Computed values

Y3RhIr2ZnIn2 [Amm2] | DFT-r2SCAN | Fermi-level DOS including spin-orbit effects 0.66 per eV per atom
ZrTiMn [Imma] | DFT-r2SCAN | local magnetic moment on Zr -0.73 Bohr magnetons | local magnetic moment on Ti -0.80 Bohr magnetons | local magnetic moment on Mn 3.29 Bohr magnetons
NbS₂BrCl [P1̄, no. 2] | DFT-HSE06 | calculated minimum direct band gap 2.43 eV | calculated E_gap with SO coupling 2.42 eV
rhombohedral BiI3 [R-3] | r²SCAN+rVV10 shifted to the HSE06 gap | ordinary refractive index at 589 nm 2.97 | refractive index n_c at 589 nm 2.88; vs experiment: refractive index = 2.48 (single crystal, in the basal plane), refractive index = 2.26 (single crystal, along c)
Hg2ReO5 [P-1] | r²SCAN+rVV10 | modulus of elasticity in shear 10.8 GPa | elastic modulus 29.4 GPa | Poisson's ratio ν 0.36 | crystal density 7.99 g/cc | bulk modulus (K) 31.5 GPa | Ranganathan–Ostoja-Starzewski anisotropy index 1.6
TiHfCAs [P3̄m1, no. 164] | DFT-r2SCAN | ⟨q_Bader⟩(Hf) 1.82 e | ⟨q_Bader⟩(Ti) 1.62 e | ⟨q_Bader⟩(C) -2.10 e | ⟨q_Bader⟩(As) -1.34 e
Pb4Sn3WO13 [R3m] | DFT-HSE06 | calculated minimum direct band gap 2.96 eV | calculated E_gap with SO coupling 2.17 eV | calculated minimum direct band gap with spin-orbit coupling 2.83 eV
AuRhZr₂ [P4/mmm, no. 123] | DFT-r2SCAN | free-carrier plasma energy without interband screening 4.51 eV | minimum unscreened ħω_p over polarizations 2.60 eV | lowest plasmon excitation energy 11.93 eV | plasmonic figure of merit −ε′/ε″ at 633 nm 0.86 | solar-weighted absorptance of an optically thick sample 35 % | visible light transmission (VLT) through a 10 nm film 42 %